Simulation summary

orthorhombic Ho1 S3 Sc1 (Pnma), at 300 K by r2SCAN => frequency below which heat is carried (50%) 50 cm-1, frequency below which heat is carried (90%) 236 cm-1
orthorhombic diphosphorus trisulfide (P2S3) (Pmn21), at 300 K by r²SCAN+rVV10 => frequency below which heat is carried (50%) 71 cm-1, frequency below which heat is carried (90%) 195 cm-1